Computed values

At the PW6B95-D3(BJ)//ωB97X-D3(BJ) level, the precursor complex for gas-phase protolysis, MoOCl3 + (CH3)2NNH2 → MoO(CH3N(CH3)NH)Cl2 + HCl (S = 1/2) (remark: not checked against measurements) shows a relative enthalpy at 298 K (vs. separated reactants) of -129.8 kJ mol⁻¹.
According to r²SCAN-D4//ωB97X-D3(BJ), the reactant complex (RC) of Ir(Me-amd)(CO)2 + CH3OH → IrH(Me-amd)(CH3O)(CO)2, a gas-phase oxidative addition (singlet; Me-amd: N,N'-dimethylacetamidinate) (remark: not checked against measurements) has a relative enthalpy at 298 K (vs. separated reactants) of -29.0 kJ mol⁻¹.
According to PW6B95-D3(BJ)//ωB97X-D3(BJ) (ωB97X-V for some structures), the post-reaction complex of the ligand exchange RuHF4 + SiH4 → RuH2F3 + SiH3F in the gas phase (quartet PES) (remark: not checked against measurements) has a relative enthalpy at 298 K (vs. separated reactants) of -30.9 kJ mol⁻¹.
At the PW6B95-D3(BJ)//ωB97X-D3(BJ) (ωB97X-V for some structures) level, the post-reaction complex of the ligand exchange MoO(CH3)3Cl + Al(CH3)3 → MoO(CH3)4 + Al(CH3)2Cl in the gas phase (in the singlet electronic state) (remark: not checked against measurements) shows a relative enthalpy at 298 K (vs. separated reactants) of -118.4 kJ mol⁻¹.
At the ωB97M-V//ωB97X-D3(BJ) level, the product complex of the gas-phase abstraction Al(CH3CH(CH3)O)(CH3)2 + O → Al(CH3CH(CH3)O)(CH2)(CH3) + OH (spin multiplicity 3) (remark: not checked against measurements) shows a relative enthalpy at 298 K (vs. separated reactants) of -220.3 kJ mol⁻¹.
At the PW6B95-D3(BJ)//ωB97X-D3(BJ) level, the reactant complex of the gas-phase abstraction Al(CH3CH(CH3)O)(CH3)2 + H → Al(CH3CH(CH2)O)(CH3)2 + H2 (S = 1/2) (remark: not checked against measurements) shows a relative enthalpy at 298 K (vs. separated reactants) of -36.2 kJ mol⁻¹.
At the ωB97M-V//ωB97X-D3(BJ) level, the RhCl3···H2S precursor complex on the gas-phase oxidative-addition pathway to RhH(SH)Cl3 (in the singlet electronic state) (remark: not checked against measurements; a ground state's spin is unsure) shows a relative enthalpy at 298 K (vs. separated reactants) of -104.6 kJ mol⁻¹.
According to PW6B95-D3(BJ)//ωB97X-D3(BJ), an intermediate of the gas-phase ligand exchange MoOCl3 + Al(N(CH3)2)3 → MoO(N(CH3)2)Cl2 + Al(N(CH3)2)2Cl (multiplicity 2, with the old bond retained and the new bond formed) (remark: not checked against measurements) has a relative enthalpy at 298 K (vs. separated reactants) of -193.3 kJ mol⁻¹.
At the ωB97M-V//ωB97X-D3(BJ) level, the reactant complex of the gas-phase protolysis Si(CH3)3(N(CH3)2) + CH3CH2OH → Si(CH3)3(OCH2CH3) + HN(CH3)2 (in the singlet electronic state) (remark: not checked against measurements) shows a relative enthalpy at 298 K (vs. separated reactants) of -29.1 kJ mol⁻¹.
According to PBE0-D3(BJ)//ωB97X-D3(BJ), the entrance-channel complex of gas-phase protonolysis, Ta(N(CH3)2)5 + CH3OH → Ta(N(CH3)2)4(CH3O) + HN(CH3)2 (in the singlet electronic state) (remark: not checked against measurements) has a relative enthalpy at 298 K (vs. separated reactants) of -24.1 kJ mol⁻¹.
At the ωB97M-V//ωB97X-D3(BJ) level, the product-complex minimum on the gas-phase potential energy surface for the protolysis RhCl(CO)2 + HBr → RhBr(CO)2 + HCl (in the singlet electronic state) (remark: not checked against measurements) shows a relative enthalpy at 298 K (vs. separated reactants) of -94.6 kJ mol⁻¹.
According to PBE0-D3(BJ)//ωB97X-D3(BJ), the reactant complex of the gas-phase ligand exchange Ni(acac)2 + AlI3 → Ni(acac)I + Al(acac)I2 (triplet; acac: acetylacetonate) (remark: not checked against measurements; a ground state's spin is unsure) has a relative enthalpy at 298 K (vs. separated reactants) of -126.4 kJ mol⁻¹.
At the ωB97M-V//ωB97X-D3(BJ) level, the product complex of the gas-phase protolysis Rh(EtCp)(cod) + CH3OH → Rh(CH3O)(cod) + EtCpH (singlet; EtCpH: 1-ethylcyclopentadiene, cod: 1,5-cyclooctadiene) (remark: not checked against measurements) shows a relative enthalpy at 298 K (vs. separated reactants) of 87.4 kJ mol⁻¹.
According to ωB97M-V//ωB97X-D3(BJ), the reactant complex of the gas-phase silylation YCl3 + SiH2Cl2 → Y(SiHCl2)Cl2 + HCl (singlet) (remark: not checked against measurements) has a relative enthalpy at 298 K (vs. separated reactants) of -63.3 kJ mol⁻¹.
According to PW6B95-D3(BJ)//ωB97X-D3(BJ), the precursor complex for gas-phase protolysis, MoOF4 + (CH3)2NNH2 → MoO(CH3N(CH3)NH)F3 + HF (in the singlet electronic state) (remark: not checked against measurements) has a relative enthalpy at 298 K (vs. separated reactants) of -92.9 kJ mol⁻¹.
According to r²SCAN-D4//ωB97X-D3(BJ), an intermediate of the gas-phase ligand exchange TiF4 + TiCl4 → TiClF3 + TiCl3F (singlet, with both the old and the new bonds) (remark: not checked against measurements) has a relative enthalpy at 298 K (vs. separated reactants) of -10.6 kJ mol⁻¹.
According to PBE0-D3(BJ)//ωB97X-D3(BJ), the reactant complex of the gas-phase oxidative addition Pt(CH3)2 + H2S → PtH(CH3)2(SH) (singlet) (remark: not checked against measurements) has a relative enthalpy at 298 K (vs. separated reactants) of -83.3 kJ mol⁻¹.
According to ωB97M-V//ωB97X-D3(BJ), the pre-reaction complex of the gas-phase ligand exchange Al(CH3)2Cl + SnCl4 → Al(CH3)Cl2 + Sn(CH3)Cl3 (in the singlet electronic state) (remark: not checked against measurements) has a relative enthalpy at 298 K (vs. separated reactants) of -37.1 kJ mol⁻¹.
According to PW6B95-D3(BJ)//ωB97X-D3(BJ), the reactant-side complex (gas-phase insertion, AlH(CH3)2 + GeH2 → Al(GeH3)(CH3)2) (in the singlet electronic state) (remark: not checked against measurements) has a relative enthalpy at 298 K (vs. separated reactants) of -127.9 kJ mol⁻¹.
According to PW6B95-D3(BJ)//ωB97X-D3(BJ), the product complex of the gas-phase protolysis Hf(N(CH3)2)3Cp + HI → Hf(N(CH3)2)2CpI + HN(CH3)2 (in the singlet electronic state) (remark: not checked against measurements) has a relative enthalpy at 298 K (vs. separated reactants) of -148.4 kJ mol⁻¹.
According to r²SCAN-D4//ωB97X-D3(BJ), the product complex of the gas-phase ligand exchange GaF3 + SiCl(CH3)3 → GaClF2 + SiF(CH3)3 (singlet) (remark: not checked against measurements) has a relative enthalpy at 298 K (vs. separated reactants) of -157.6 kJ mol⁻¹.
According to PW6B95-D3(BJ)//ωB97X-D3(BJ), the post-reaction complex of the ligand exchange BH2CH3 + SiH4 → BH3 + SiH3CH3 in the gas phase (in the singlet electronic state) (remark: not checked against measurements) has a relative enthalpy at 298 K (vs. separated reactants) of -42.5 kJ mol⁻¹.
According to PBE0-D3(BJ)//ωB97X-D3(BJ), the product complex of the gas-phase abstraction Rh(C2H4)2(acac) + O → Rh(CH3C(O)CHC(CH2)O)(C2H4)2 + OH (triplet; acac: acetylacetonate) (remark: not checked against measurements) has a relative enthalpy at 298 K (vs. separated reactants) of -149.9 kJ mol⁻¹.
At the r²SCAN-D4//ωB97X-D3(BJ) level, the reactant-complex minimum on the gas-phase potential energy surface for the silylation YCl3 + Si2Cl6 → Y(SiCl3)Cl2 + SiCl4 (in the singlet electronic state) (remark: not checked against measurements) shows a relative enthalpy at 298 K (vs. separated reactants) of -55.7 kJ mol⁻¹.
According to PW6B95-D3(BJ)//ωB97X-D3(BJ), the NbI5···H2O2 precursor complex on the gas-phase protolysis pathway to Nb(OOH)I4 + HI (in the singlet electronic state) (remark: not checked against measurements) has a relative enthalpy at 298 K (vs. separated reactants) of -55.8 kJ mol⁻¹.
According to PBE0-D3(BJ)//ωB97X-D3(BJ), the Ru(CH2CHCH2)2···H2O precursor complex on the gas-phase oxidative-addition pathway to RuH(CH2CHCH2)2(OH) (in the singlet electronic state) (remark: not checked against measurements) has a relative enthalpy at 298 K (vs. separated reactants) of -53.0 kJ mol⁻¹.
At the r²SCAN-D4//ωB97X-D3(BJ) level, the Ta(CH3O)4(OH)···H2O precursor complex on the gas-phase protolysis pathway to Ta(CH3O)3(OH)2 + CH3OH (in the singlet electronic state) (remark: not checked against measurements) shows a relative enthalpy at 298 K (vs. separated reactants) of -46.0 kJ mol⁻¹.
At the ωB97M-V//ωB97X-D3(BJ) level, the product complex of the gas-phase abstraction WH2Cp2 + F → WHCp2 + HF (S = 1/2) (remark: not checked against measurements; strong spin-orbit coupling is left out) shows a relative enthalpy at 298 K (vs. separated reactants) of -298.5 kJ mol⁻¹.
At the PBE0-D3(BJ)//ωB97X-D3(BJ) level, the reactant-side complex (gas-phase insertion, CoCl2 + SiCl2 → Co(SiCl3)Cl) (quartet PES) (remark: not checked against measurements) shows a relative enthalpy at 298 K (vs. separated reactants) of -127.9 kJ mol⁻¹.
According to PW6B95-D3(BJ)//ωB97X-D3(BJ), the reactant complex (RC) for HfF4 + CH3C(O)OH → Hf(CH3C(O)O)F3 + HF (protolysis, gas phase) (in the singlet electronic state) (remark: not checked against measurements) has a relative enthalpy at 298 K (vs. separated reactants) of -102.2 kJ mol⁻¹.
At the PW6B95-D3(BJ)//ωB97X-D3(BJ) level, the reactant-side complex (gas-phase insertion, RhCl(PF3)2 + SiCl2 → Rh(SiCl3)(PF3)2) (in the singlet electronic state) (remark: not checked against measurements) shows a relative enthalpy at 298 K (vs. separated reactants) of -139.4 kJ mol⁻¹.
At the PBE0-D3(BJ)//ωB97X-D3(BJ) level, an intermediate of the gas-phase insertion TiCl4 + GeH2 → Ti(GeH2Cl)Cl3 (singlet, with both the old and the new bonds, off the path) (remark: not checked against measurements) shows a relative enthalpy at 298 K (vs. separated reactants) of -104.4 kJ mol⁻¹.